SrRhCl₆ in R3̄m by DFT (PBEsol) -> calculated band gap Eg 0.00 eV
Ca₃CuN₂O in P4/mmm by SevenNet-l3i5 (machine-learned potential) -> G_Hill 40.13 GPa, Hill Young's modulus EH 102.6 GPa, stiffness matrix element C11 131.4 GPa, stiffness matrix element C12 41.47 GPa, stiffness matrix element C13 45.91 GPa, stiffness matrix element C33 168.0 GPa
Pb₂TiSnO₆ in P4/mmm by r2SCAN meta-GGA -> hole eff. mass (directional harmonic avg.) 0.516 m₀
C₆H₁₄N₂ in P2₁/c, +2.25% biaxial strain in the (001) plane by rVV10 -> hole eff. mass (directional harmonic avg.) 2.125 m₀, strain energy Es 0.379 meV atom⁻¹, average in-plane stress (tensile positive) 0.353 GPa
SnBiSe2 in P21/m by OFR2 -> DOS within ~0.2 eV of EF 0.294 states/eV per atom
Ba4YBiO8 in Cmmm by SevenNet-0 (machine-learned potential) -> formation enthalpy -2.50 eV atom⁻¹
Li9NSe3 in Pm-3m by HSEsol -> absorption edge at α = 10 μm⁻¹ 4.608 eV, 589 nm reflectivity 13.94 %, n(589 nm) 2.191, k at 589 nm 0.000, n(193 nm) 2.682, k at 193 nm 2.000
wurtzstannite CZTS, at 8 GPa by M08-HX -> calculated minimum direct band gap 4.510 eV, optical transition energy (median) 9.954 eV
Ru₂PtPdNi₄ in Pmm2 by LAK -> DOS within ~0.2 eV of EF 1.547 states/eV per atom
Mo₂Mn in I4/mmm by HSE06 hybrid DFT (remark: not the ground state) -> magnetic moment per atom 0.94 μ_B/atom
La₃Cu₂Cd₄ in C2/m by DFT (PBEsol) -> wavenumber of the lowest-lying optical phonon at the Brillouin zone centre (negative if imaginary) 31.85 1/cm
Ag3AsO4 in P-43n, -2% biaxial strain in the (001) plane by WC -> DOS within ~0.4 eV of EF 0.304 states/eV per atom